Simulation summary

acetylacetone (enol) adsorbed on hydroxylated β-Ga2O3(010), with 5.8 terminal OH and 5.8 bridging OH per nm², coverage 0.73 per nm², intact; r2SCAN+rVV10 (remark: at best metastable, as a reacted form is lower in r2SCAN+rVV10); net Bader charge on the adsorbate 0.04 e; vacuum level shift on adsorption -0.74 eV
adsorbed Ta(NH2)(HI)I4 on ε-TaN(10-11) (N termination); rev-vdW-DF2 (remark: some starts fell apart, so it may be short-lived); net Bader charge on the adsorbate -0.95 e; work function change on adsorption (one adsorbate per 1.12 nm²) 0.03 eV; highest harmonic wavenumber of the adsorbate 3301 cm-1
BuPO3H2 adsorbed on bare α-MoO3(010), coverage 0.77 per nm², intact; r2SCAN+rVV10; net Bader charge on the adsorbate 0.15 e; vacuum level shift on adsorption -0.84 eV
SiMe3(NMe2) adsorbed on Si(110), with one H on each top Si atom, coverage 0.80 per nm², intact; r2SCAN+rVV10; net Bader charge on the adsorbate -0.01 e; vacuum level shift on adsorption -0.16 eV
tris(N,N'-diisopropylformamidinato)yttrium adsorbed on bare Cu(111), coverage 0.67 per nm², intact; r2SCAN+rVV10; net Bader charge on the adsorbate -0.03 e; work function change on adsorption -0.80 eV
SiIN(C(CH3)(NCH3))(CH3) adsorbed on the mixed Ni/Si-terminated NiSi(111) surface; rev-vdW-DF2; net Bader charge on the adsorbate -0.37 e; work function change on adsorption (one adsorbate per 1.16 nm²) -1.14 eV; highest harmonic wavenumber of the adsorbate 3098 cm-1
Al(CH3) on Mo(110); rev-vdW-DF2; net Bader charge on the adsorbate 0.49 e; work function change on adsorption (one adsorbate per 1.12 nm²) -0.08 eV; highest harmonic wavenumber of the adsorbate 3018 cm-1
O3 adsorbed on bare bixbyite-structured Y2O3(111), coverage 0.52 per nm², intact; r2SCAN+rVV10 (remark: the gap nearly closes, so it's sensitive to the cell and method); net Bader charge on the adsorbate -0.87 e; vacuum level shift on adsorption 0.18 eV; magnitude of the adsorbate's Hirshfeld spin moment 0.95 μB
WCl6(ads) on Si0.5Ge0.5(100)-(2×1)-H, with two H per dimer, one on each atom, coverage 0.82 per nm², intact; r2SCAN+rVV10 (remark: the gap nearly closes, so it's sensitive to the cell and method; one random arrangement of the alloy); net Bader charge on the adsorbate -0.29 e; vacuum level shift on adsorption 0.61 eV
N2 on free-standing monolayer MoS2 with 1/16 of the top-layer S atoms removed, coverage 0.72 per nm², intact; r2SCAN+rVV10; net Bader charge on the adsorbate -0.02 e; vacuum level shift on adsorption -0.01 eV
CHCCHCHC adsorbed on Co(0001); rev-vdW-DF2; net Bader charge on the adsorbate -1.16 e; work function change on adsorption (one adsorbate per 0.85 nm²) -0.68 eV; highest harmonic wavenumber of the adsorbate 3061 cm-1
3-hexyne adsorbed on bare Ru(0001), coverage 0.99 per nm², intact; r2SCAN+rVV10; net Bader charge on the adsorbate -0.62 e; work function change on adsorption -0.99 eV
bare m-HfO2(001) with adsorbed OH, coverage 0.95 per nm², intact; r2SCAN+rVV10 (remark: the surface is metastable, as it has a lower form; a bond of the surface opens); net Bader charge on the adsorbate -0.71 e; vacuum level shift on adsorption -0.22 eV; magnitude of the adsorbate's Hirshfeld spin moment 0.00 μB
SiClOH surface species on tetragonal MoSi2(110) with Mo and Si in the outermost layer; rev-vdW-DF2; net Bader charge on the adsorbate -0.10 e; work function change on adsorption (one adsorbate per 1.25 nm²) -0.12 eV; highest harmonic wavenumber of the adsorbate 3691 cm-1
BO on Al-terminated Al3Ta(110); rev-vdW-DF2; net Bader charge on the adsorbate -1.40 e; work function change on adsorption (one adsorbate per 1.4 nm²) 0.17 eV; highest harmonic wavenumber of the adsorbate 1374 cm-1
Ge(OEt)4 adsorbed on α-cristobalite SiO2(101) with 4.9 single silanols per nm², coverage 0.61 per nm², intact; r2SCAN+rVV10; net Bader charge on the adsorbate 0.07 e; vacuum level shift on adsorption -0.92 eV